DFT results

MgZn7Se8 [F-43m], Si_Zn defect, ordered alloy, 24g site, CN = 4 (Se), mean bond 2.46 Å; HSE06 (remark: the host's gap may be too narrow); (2+/0) CTL above the VBM 1.79 eV; (2+/0) CTL below the CBM 0.70 eV
fluorine-on-oxygen substitutional defect in amorphous indium-gallium-zinc oxide (In:Ga:Zn molar ratio of 2:1:1), O site with Zn–O = 1.97 Å and In–O = 2.16, 2.18, 2.26 Å before defect formation; HSE06 (remark: a learned potential made the glass; not checked against measurements; one site in one model); Fermi level, counted upwards from the conduction band minimum, at which the ion takes two electrons and parts into a neutral O vacancy and a distant ion (charge +1) 0.81 eV
amorphous Ga2O3, O atom (bonded to 3 Ga; 3.21 Å from the defect) at interstitial H (charge +1; as a hydroxyl; nearest metals Ga at 2.4 Å, Ga at 2.7 Å, Ga at 3.1 Å, Ga at 3.3 Å and Ga at 3.3 Å); r²SCAN (remark: not checked against measurements; a learned potential made the glass; without the cell's charged background, about 0.2 eV higher per unit of positive charge; with the core hole its sign may differ); initial-state O 1s core-level binding energy shift relative to the O average in the defect-free film 0.65 eV; initial-state chemical shift of the O 1s XPS binding energy from the same atom's defect-free value 0.10 eV
HF attack on a MoO2(OH)-OMoO2OH cluster representing MoO3 with Mo–O bond rupture in aqueous medium, explicit solvation by 6 further H2O, 1 mol dm⁻³ etchant, mechanism in which the metal first coordinates the new ligand; r2SCAN-D4/SMD//B3LYP-D4 (remark: this method missed its lab check; the metal has fewer neighbors than in many solids, so may react far more easily than its film; the metal may hold too few waters; ωB97M-V's barriers on metals are below measured ones; forms with a further bridge, which can be much lower, were left out); maximum Gibbs energy rise from the reactants or any minimum to a later transition state at 25 °C 38.8 kJ mol⁻¹; log10 of the reaction rate per bond in 1/s from the Eyring equation at 25 °C with 1 M etchant 6.0
single Pt adatom at a close-packed step on vicinal Au(100); transition-state theory on r2SCAN+rVV10 (remark: this method missed its lab check on barriers; the search for paths was incomplete; the adatom is metastable, as it's lower once it enters or rearranges the surface; a saddle lies slightly off the traced path; the prefactor is assumed, and may be tenfold off); interlayer mass-transport rate per path, exchange mechanism, downward, at 25 °C 2.3e+07 s⁻¹; interlayer mass-transport rate per path, exchange mechanism, downward, at 100 °C 2.4e+08 s⁻¹; interlayer mass-transport rate per path, exchange mechanism, downward, at 250 °C 3.3e+09 s⁻¹; interlayer mass-transport rate per path, exchange mechanism, downward, at 400 °C 1.4e+10 s⁻¹
Si0.5Ge0.5(100)-(2×1):Cl with one Cl per dimer atom, F atom (bonded to Si of the surface; one of 3 alike) of reacted ClF3 (split into Cl (on Si) and 3 × F (on Si)), at a coverage of 0.82/nm²; PBEsol ΔSCF on r2SCAN+rVV10 geometries (remark: one random arrangement of the alloy; other products may be lower); F 1s BE (vs. E_vac of the adsorbate-free surface, one-point calibration to experiment) 691.75 eV
the aqueous reaction H2O + Sn(OH)3(OSiF3) → SiF3(OH) + Sn(OH)4, undissociated molecules at 1 mol/L in pure water, no explicit solvent; r2SCAN-D4/SMD//B3LYP-D4 (remark: checked against only a few measurements); reaction free energy at 25 °C -1.2 kJ mol⁻¹
pristine Ta(110), ordered monolayer of the phosphonic acid C11H25O4P (R-PO(OH)2 → RPO3H* + ½ H2, R = 11-hydroxyundecyl), 4.35 × 10¹⁴ molecules/cm², 1 per cell; rev-vdW-DF2 (remark: not checked against measurements); average reaction energy per adsorbate (uncoated surface and gas as reference, negative = favourable) -3.98 eV; energy change per unit area on reaction of the gas with the uncoated surface (negative if energy is released) -17.3 eV/nm²; work function Φ of the uncoated substrate 4.98 eV
sublimation of solid BiBr3 to gaseous BiBr3, layered C2/m phase, primitive cell with Z = 2; PBE0-D4//rev-vdW-DF2 (remark: the same calculation in rev-vdW-DF2 missed its lab check on differences between like compounds); electronic energy change on sublimation (no vibrational terms) 141.0 kJ mol⁻¹; solid-to-gas enthalpy change at 298 K 136.1 kJ mol⁻¹; dispersion component (D4) of the static energy of sublimation 83.4 kJ mol⁻¹
aqueous [Ru(C2HO4)(H2O)5]⁺, octahedral, singlet, ligand bound by 1 carboxyl O, protonated at carboxyl O; ligand, in any protonation state: oxalate; B3LYP-D4/C-PCM with no outer waters; length of the bond between Ru and the carboxyl O of the ligand 2.072 Å; distance from Ru to the nearest coordinated water oxygen 2.132 Å; longest Ru–O(H2O) bond 2.150 Å
a-In–Ga–Zn–O with cation ratio In:Ga:Zn = 3:1:2, Zn atom (bonded to 4 O; 3.74 Å from the defect) at interstitial H (charge -1; as a hydroxyl; nearest metals Ga at 2.3 Å, Zn at 2.5 Å, In at 2.6 Å, In at 2.8 Å and Zn at 2.8 Å); HSE06 on r2SCAN geometries (remark: such values missed their lab check; a learned potential made the glass; it may ionize in a larger cell; metals trap two of the electrons, and in HSE06 such forms are almost never as stable as charge +1; the sign means little, as η is near 1); ⁶⁷Zn NMR quadrupolar coupling parameter C_Q -23.4 MHz
a 6-atom Co cluster on bare IrO2(110), lowest form found, unreacted with the surface; RPBE (remark: the same calculation in r2SCAN+rVV10 missed its lab check; may include a change of the surface itself; rests on an intact structure that is metastable against reacting with the surface; the thin slab distorts); E_frag (3 + 3 atoms, fragments adsorbed) 0.28 eV
amorphous Ga-Zn oxide (Ga:Zn = 1:2), Zn atom (bonded to 5 O at 1.90 to 2.45 Å), defect-free, quenched sample 4; HSE06 on r2SCAN geometries (remark: such values missed their lab check; a learned potential made the glass); ⁶⁷Zn NMR quadrupolar coupling parameter C_Q 36.0 MHz
alpha-quartz SiO2, S_O–Ga_Si pair, charge +2, spin 1/2, about C1 symmetry, nucleus: Si with 3 O at 1.58 to 1.60 Å and 1 S at 2.35 Å, 2.35 Å from the atom with the most spin; DD-PBE0 on HSE06 geometries (remark: the isotropic part lacks core polarization); isotropic hyperfine interaction with the ²⁹Si nucleus 21.2 MHz; silicon-29 dipolar hyperfine coupling constant (A∥ − A_iso)/2 0.92 MHz
Al-for-Co substitution at the Σ9 (221)[1-10] STGB of fluorite-structured CoSi2, solute coverage of 0.79 nm⁻²; r²SCAN; minimum Al-Si distance 2.42 Å; minimum Al-Co distance 2.42 Å; net Bader charge of the Al solute atom 1.98 e; grain boundary expansion relative to the clean boundary, measured along the boundary normal 0.04 Å
bare GaAs(110), reaction H2O → OH* + H* (dissociative adsorption), 1.35 nm² cell; r2SCAN+rVV10 (remark: not checked against measurements); reactant adsorption energy (negative if bound) -0.97 eV; energy of reaction, from isolated reactants to product -0.06 eV; energy of the product at the best site found, relative to the separated reactants -0.54 eV
dissociation of adsorbed H2 into 2 H adatoms on Ir(211) with CH2CHCH2 preadsorbed at 1.8 nm⁻², supercell area of 1.09 nm²; harmonic transition-state theory on RPBE//rev-vdW-DF2 (remark: the saddle is mainly another motion than the bond's breaking); log10 of the backward rate constant in site⁻¹ s⁻¹ at 300 °C and unit coverages 0.4; log10(reaction probability per collision from the gas) at 300 °C, site blocking by the layer ignored -4.3
Ag atom inserted into amorphous W39Si23N38, initially placed in the largest voids and relaxed, averaged over sites; RPBE on r2SCAN geometries (remark: not checked against measurements; a learned potential made the glass; an estimate, as the glass settled further at some sites); solution energy referenced to bulk Ag 1.06 eV
amorphous HfO2 on amorphous Al2O3, O atom (bonded to 1 H at 0.97 Å, 1 Al at 1.80 Å and 1 Hf at 2.15 Å; bonded to the added H; 0.5 Å into the amorphous HfO2 from the interface) at an O vacancy with added H (charge +3; 1.2 Å into the amorphous HfO2 from the interface) in a stack; r2SCAN ΔSCF on HSE06 geometries (remark: atoms' shifts narrowly missed their lab check; one small model of the interface; includes a wider rearrangement of the stack; atoms move off their sites; the passivant doesn't stay bonded at the defect); ΔEB(O 1s) referenced to the average line position inside the a-HfO2 layer without the defect 2.24 eV
molybdenite (MoS2) [P6_3/mmc], H_i–F_S pair, 2H polytype, at the measured lattice, charge -1, Cs symmetry, local vibrational mode: the highest of 4; r²SCAN; H→D isotope shift of the defect's harmonic vibrational frequency -355.6 cm^-1; harmonic isotopic frequency ratio ω_H/ωD (D substituted for the H atom of the defect) 1.405
C [Fd-3m], O on C's site next to a vacancy of C, net spin 2 μB at charge 0 and 3 μB at charge -1; HISS (remark: the spin is unsure; such values missed their lab check); Eem for electron capture at q = 0 (vertical, if radiative) 0.96 eV; vertical defect-to-conduction-band transition energy, initial charge -1 3.89 eV; classical (Franck-Condon) emission energy for radiative hole capture at charge -1 2.13 eV; E_abs for hole photoemission to the valence band from q = 0 (vertical) 5.06 eV
glassy In2O3, In atom (with a share of the trapped electrons; neighbours O at 2.15, 2.20, 2.20, 2.27 and 2.37 Å; nearest metal In at 2.82 Å; 2.1 Å from the defect) at an O vacancy with one H 2.6 Å away (charge -1; as H on metal; the missing O was bonded to 4 In; the metals nearest to the vacant site are In at 1.8 Å, In at 2.1 Å, In at 2.3 Å, In at 3.0 Å and In at 3.9 Å); r²SCAN (remark: not checked against measurements; a learned potential made the glass; it may ionize in a larger cell; metals trap two of the electrons, and in HSE06 such forms are almost never as stable as charge +1; without the cell's charged background, about 0.2 eV higher per unit of positive charge; with the core hole its sign may differ); initial-state In 1s core-level binding energy shift relative to the In average in the defect-free film 0.42 eV; initial-state chemical shift of the In 1s XPS binding energy from the same atom's defect-free value 0.34 eV
MoSi2 [I4/mmm], free-standing 1.17 nm thick (001) film, 9 atomic layers, both faces Si-terminated and cut 1.29 Å above the next Mo layer, with 9.7 N atoms/nm² adsorbed in an ordered layer on the top face; r²SCAN; optimized spacing between layers 1 and 2, counted from the top surface 1.329 Å; optimized spacing between layers 2 and 3, counted from the top surface 1.262 Å; optimized spacing between layers 3 and 4, counted from the top surface 1.330 Å
anatase TiO2 with 3 Ta for Ti and 1 Li for Ti in 16 formula units, lowest arrangement found, stress-free; r2SCAN+rVV10 (remark: this method missed its lab check; the rutile cell can't hold a distortion that may lower it; these methods wrongly put other TiO2 phases below rutile); energy relative to rutile 22.8 meV per formula unit
monoclinic ZrO2 [P21/c], Be on Zr's site, charge -1, spin 1/2, about C1 symmetry, nucleus: Zr with 7 O at 2.03 to 2.38 Å, 2.12 Å from the atom with the most spin; r2SCAN on HSE06 geometries (remark: this charge is never the stable one; the isotropic part is numerically unsure by about 3 MHz; the isotropic part lacks core polarization; in a test radical the isotropic part was over 25% off the all-electron value); a_iso(⁹¹Zr) 17.1 MHz
H atom transfer from adsorbed CH3NH to the Al-terminated NiAl(100) surface, leaving CH2NH*; r2SCAN+rVV10//rev-vdW-DF2 (remark: the same calculation in rev-vdW-DF2 missed its lab check; the barrier may be too low, as DFT didn't follow the whole path); activation energy from the adsorbed reactant 1.23 eV
transition state for inward diffusion of S at CoAl(110) with mixed Al/Co termination, θ = 1.5 S atoms nm⁻², between the preferred surface site and the preferred subsurface site 2.15–4.3 Å deep; rev-vdW-DF2 (remark: the saddle leads to a state with a displaced host atom); largest shift in a host atom's position 0.71 Å; deformation energy E_def of the host lattice 4.28 eV
bare Ge(001) slab with the (2×1) reconstruction, band of the antisymmetric C-H stretch of CH3 bonded to Si (2 modes per cell) at the reacting site after the step SiH3CH3(g) → SiH2CH3* + H* (at the two atoms of one dimer (bare Ge and bare Ge)), 2.6 nm² surface cell; PBEsol (remark: the product may have lower forms); intensity-weighted harmonic frequency ΣI_iω_i/ΣI_i 3039 cm^-1
bare Si(100) in the p(2×2) buckled-dimer reconstruction, surface Si atom (bonded to 3 Si, and to Zr of the adsorbate; 0.1 Å below the adsorbate-free surface's top heavy atom; one of 2 alike) beside intact adsorbed Zr(NEtMe)4, at a coverage of 0.42/nm²; r2SCAN on r2SCAN+rVV10 geometries (remark: partly dissociated, with a bond stretched by over 18%); atoms-in-molecules (AIM) charge on Si in the ground state -0.04 e; Bader charge on core-ionised Si, counting the hole's positive charge -1.27 e
TiAl3 [I4/mmm], D0₂₂, shear (001)/[110], all other stress components relaxed; r²SCAN; true stress in shear at 1.4% strain 1.47 GPa; true stress in shear at 3.5% strain 3.66 GPa; true stress in shear at 7% strain 7.20 GPa; true stress in shear at 10.5% strain 10.3 GPa; true stress in shear at 14% strain 12.9 GPa; true stress in shear at 17.5% strain 15.0 GPa
wurtzite AlN [P63mc], Zn on Al's site next to interstitial H, net spin 1 μB at charge +1 and 0 μB at charge 0; HISS (remark: this method missed its lab check); (+/0) CTL above the VBM 0.39 eV; (+/0) CTL below the CBM 6.22 eV
Ag [Fm-3m], Cl trapped at a vacancy, Cl next to 12 Ag; r²SCAN (remark: rough, from a coarse k-mesh); relaxation volume ΔV_rel 3.6 Å3